First-principles data

## β-Si₃N₄(0001) with NH₂ and NH coverages of 6.0 and 6.0 nm⁻², band of the antisymmetric N-H stretch of weakly hydrogen-bonded NH2 bonded to Si (4 modes per cell) at the reacting site before the step Ru(chd)(CO)3 → Ru(chd)(CO)2* + CO (chd = 1,3-cyclohexadiene), lateral cell size 1.5 nm²
r2SCAN+rVV10 results
average bond length for the stretching mode: 1.011 Å
Cartesian IFC between the bonded atoms in the bond direction: 41.8 eV/Å²
length of the H···N hydrogen bond: 2.24 Å

## bare InAs(110), band of the symmetric Si-C stretch of CH3 bonded to Si (one mode per cell) at the reacting site after the step SiMe3(NMe2) → SiMe3* + NMe2*, 1.6 nm² cell
rev-vdW-DF2 results
remark: the product may have lower forms
average bond length for the stretching mode: 1.880 Å

## Ir(111) with no preadsorbed species, band of the antisymmetric Ir-O stretch of O bonded to three Ir (2 modes per cell) at the reacting site after the step MoO2Cl2 → MoOCl2* + O*, lateral cell size 1.0 nm²
rev-vdW-DF2 results
remark: the product may have lower forms
average bond length for the stretching mode: 2.061 Å

## otherwise H-terminated Si(110), band of the symmetric C-H stretch of CH3 bonded to Ga (mixed with the symmetric C-H stretch of CH3 bonded to Si; 2 modes per cell) at the reacting site after the step Ga(CH3)3(g) → Ga(CH3)2* + CH3* (at two bonded surface atoms (bare Si and bare Si)), lateral cell size 1.3 nm²
r2SCAN+rVV10 results
remark: the product may have lower forms
average bond length for the stretching mode: 1.094 Å
Cartesian IFC between the bonded atoms in the bond direction: 30.2 eV/Å²
portion of the band attributable to the stated motion: 79 %

## clean h-La₂O₃(0001) surface, band of the Hf-O stretch of O bonded to Hf and three La (mixed with the La-O stretch of O bonded to Hf and three La; Hf-O stretch of O bonded to Hf and two La; one mode per cell) at the reacting site after the step HfCl4 → HfCl3* + Cl*, lateral cell size 1.2 nm²
rev-vdW-DF2 results
remark: other bonds also changed, which the equation doesn't show; the product may have lower forms
average bond length for the stretching mode: 2.012 Å

## α-cristobalite SiO2(101) with 4.9 single silanols per nm², band of the Si-O stretch of OH bonded to Si (one mode per cell) at the reacting site before the step O-HfCl(OH)2* + H2O → O-Hf(OH)3* + HCl (earlier: HfCl4 binds at O-H and loses Cl as HCl, then H2O replaces the grafted group's Cl with OH, releasing HCl (twice)), 1.6 nm² cell
r2SCAN+rVV10 results
average bond length for the stretching mode: 1.615 Å
Cartesian IFC between the bonded atoms in the bond direction: 28.3 eV/Å²

## Rh(111) with no preadsorbed species, band of the symmetric Rh-N stretch of N bonded to two C and two Rh (mixed with the motion of the slab's own bonds; one mode per cell) at the reacting site before the step NMe2* + H* → HNMe2 (earlier: HNMe2 dissociates at a bond to H), lateral cell size 1.0 nm²
r2SCAN+rVV10 results
average bond length for the stretching mode: 2.078 Å
Cartesian IFC between the bonded atoms in the bond direction: 6.2 eV/Å²
portion of the band attributable to the stated motion: 48 %

## H₂S/zb-ZnS(110) (one molecule per top-layer Zn, 1/3 dissociated into SH and H), band of the S-H stretch of SH bonded to Zn (mixed with the free S-H stretch of hydrogen-bonded SH2 bonded to Zn; one mode per cell), lateral cell size 1.2 nm²
r2SCAN+rVV10 results
average bond length for the stretching mode: 1.345 Å
Cartesian IFC between the bonded atoms in the bond direction: 24.9 eV/Å²
portion of the band attributable to the stated motion: 75 %